Calculated properties

Ba-Cd compound Ba2Cd (I4/mmm), (110) facet, 17.8 Å slab by GGA-PBEsol => density of electronic states g(E) within roughly 0.2 eV on either side of the Fermi level 1.112 states/eV per atom
yttrium scandium arsenide YScAs (P4/nmm) by HISS => density of electronic states g(E) within roughly 0.2 eV on either side of the Fermi level 0.534 states/eV per atom
PuTe2 (P4/nmm) by DFT-LDA => density of electronic states g(E) within roughly 0.2 eV on either side of the Fermi level 2.482 states/eV per atom, electron spin polarization in an energy window around EF 93.45 %, largest on-site spin moment 4.966 Bohr magnetons
Ta-Pt compound Ta2Pt (I4/mmm), (101) facet, 13.7 Å slab by TM => density of electronic states g(E) within roughly 0.2 eV on either side of the Fermi level 0.808 states/eV per atom
Mg-Sc-Sn compound Mg2ScSn3 (Cmmm), (010) facet, 7.1 Å slab by r²SCAN+D3(BJ)-ATM => density of electronic states g(E) within roughly 0.2 eV on either side of the Fermi level 0.368 states/eV per atom
Hf-Pd-Zn compound HfPdZn2 (F-43m) by r²SCAN+rVV10 => density of electronic states g(E) within roughly 0.2 eV on either side of the Fermi level 0.376 states/eV per atom, mean carrier speed at the Fermi energy 5.161 10⁵ m/s
plutonium monosilicide (PuSi) (Pnma) by HSE => density of electronic states g(E) within roughly 0.2 eV on either side of the Fermi level 0.340 states/eV per atom, electron spin polarization in an energy window around EF 18.78 %, largest on-site spin moment 4.997 Bohr magnetons
HfNb6Mo2, (001) film, about 9 Å thick (on the ordered crystal's own axes) by HSE => density of electronic states g(E) within roughly 0.2 eV on either side of the Fermi level 0.673 states/eV per atom
lanthanum platinum arsenide LaPtAs (I41md), (110) facet, 4.5 Å slab by r²SCAN+SOC => density of electronic states g(E) within roughly 0.2 eV on either side of the Fermi level 0.539 states/eV per atom
Nb-Ni compound NbNi3 (P63/mmc), (0001) facet, 8.5 Å slab by DFT-LDA => density of electronic states g(E) within roughly 0.2 eV on either side of the Fermi level 0.698 states/eV per atom
Zr-Ir-Pt compound Zr4IrPt (P4/mcc), (101) facet, 8.4 Å slab by GGA-PBEsol => density of electronic states g(E) within roughly 0.2 eV on either side of the Fermi level 1.182 states/eV per atom
SnMoSe3Te (Pm) by MVS => density of electronic states g(E) within roughly 0.2 eV on either side of the Fermi level 0.457 states/eV per atom
Cu-Sn compound CuSn2, (001)-oriented film, ca. 12 Å thick, outermost tin exchanged for antimony by HSE12 (remark: doubtful) => density of electronic states g(E) within roughly 0.2 eV on either side of the Fermi level 0.217 states/eV per atom
Au3In2Sb (Cmcm), (010) surface, 11.1 Å film by GGA-PBEsol (remark: doubtful) => density of electronic states g(E) within roughly 0.2 eV on either side of the Fermi level 0.479 states/eV per atom
silver(II) trifluoromethanesulfonate (AgC2S2O6F6) (P-1), 2D sheet, layer number N = 1 by DFT-LDA => density of electronic states g(E) within roughly 0.2 eV on either side of the Fermi level 0.129 states/eV per atom
scandium zinc gallium germanide Sc3ZnGa3Ge2 (P-62m), (10-10) facet, 5.9 Å slab by GGA-PBEsol => density of electronic states g(E) within roughly 0.2 eV on either side of the Fermi level 0.404 states/eV per atom
Pd-Au-Sn compound PdAu2Sn6, (100)-oriented film, around 10 Å in thickness, indices relative to the ordered structure's axes, outermost Sn exchanged for Pb by HSE (remark: doubtful) => density of electronic states g(E) within roughly 0.2 eV on either side of the Fermi level 0.426 states/eV per atom
C14 YRu2, (10-10) facet, 13.5 Å slab by GGA-PBEsol => density of electronic states g(E) within roughly 0.2 eV on either side of the Fermi level 1.282 states/eV per atom
Co-Ni-Cu compound CoNi3Cu2 (P3m1) by r²SCAN => density of electronic states g(E) within roughly 0.2 eV on either side of the Fermi level 0.851 states/eV per atom, electron spin polarization in an energy window around EF -64.84 %, largest on-site spin moment 1.971 Bohr magnetons
Ti-Ta-Ni-Au compound TiTaNiAu (P4mm) by TASK => density of electronic states g(E) within roughly 0.2 eV on either side of the Fermi level 0.441 states/eV per atom, mean carrier speed at the Fermi energy 4.893 10⁵ m/s
Co-Pt compound CoPt5 (Cmmm), (010) facet, 11.6 Å slab by N12 => density of electronic states g(E) within roughly 0.2 eV on either side of the Fermi level 1.404 states/eV per atom, electron spin polarization in an energy window around EF -34.28 %, largest on-site spin moment 1.933 Bohr magnetons
Ti-Mo compound Ti5Mo (P-1), (001) facet, 19.8 Å slab by WC => density of electronic states g(E) within roughly 0.2 eV on either side of the Fermi level 1.454 states/eV per atom
NpRh2Ge2 (I4/mmm), (100) surface, 6.1 Å film by GGA-PBEsol => density of electronic states g(E) within roughly 0.2 eV on either side of the Fermi level 1.904 states/eV per atom, electron spin polarization in an energy window around EF 72.52 %, largest on-site spin moment 3.887 Bohr magnetons
nickel gallium selenide Ni5GaSe2 (I4/mmm), 2D sheet, layer number N = 1 by MS0 => density of electronic states g(E) within roughly 0.2 eV on either side of the Fermi level 0.460 states/eV per atom
Sc-Cu-Zn compound Sc6Cu5Zn (Cmmm), (010) facet, 13.7 Å slab by GGA-PBEsol => density of electronic states g(E) within roughly 0.2 eV on either side of the Fermi level 0.828 states/eV per atom
MnCo2 (Cmcm), (010) surface, 6.3 Å film by mBEEF => density of electronic states g(E) within roughly 0.2 eV on either side of the Fermi level 1.021 states/eV per atom, electron spin polarization in an energy window around EF -49.13 %, largest on-site spin moment 3.277 Bohr magnetons
Cu2P (Fm-3m), (111) surface, 9.4 Å film by r²SCAN+D3(BJ) => density of electronic states g(E) within roughly 0.2 eV on either side of the Fermi level 0.518 states/eV per atom
Ta-Ir-Cu compound TaIr2Cu (I4/mmm) by r²SCAN => density of electronic states g(E) within roughly 0.2 eV on either side of the Fermi level 0.478 states/eV per atom, mean carrier speed at the Fermi energy 5.697 10⁵ m/s
Ta-W-Mo compound Ta2W9Mo, (10-10)-oriented film, ~8 Å slab cut parallel to the {211} planes of the cubic parent structure by HSE => density of electronic states g(E) within roughly 0.2 eV on either side of the Fermi level 0.503 states/eV per atom
Ni-Au compound Ni4Au3 (I4/mmm), (001) facet, 12.1 Å slab by r²SCAN => density of electronic states g(E) within roughly 0.2 eV on either side of the Fermi level 0.807 states/eV per atom, electron spin polarization in an energy window around EF -65.11 %, largest on-site spin moment 0.814 Bohr magnetons
Ir-Co-Al compound IrCo4Al5 (Cmmm) by GGA-PBEsol => density of electronic states g(E) within roughly 0.2 eV on either side of the Fermi level 0.452 states/eV per atom, Hill shear modulus 120.6 GPa, aggregate Young's modulus Y (VRH) 302.1 GPa, Poisson's ratio (Hill) 0.253, polycrystalline longitudinal sound velocity 6.768 km/s, aggregate shear-wave velocity VS 3.894 km/s
Hf2AlC MAX phase (P63/mmc), (10-10) surface, 8.4 Å film by HSE => density of electronic states g(E) within roughly 0.2 eV on either side of the Fermi level 0.387 states/eV per atom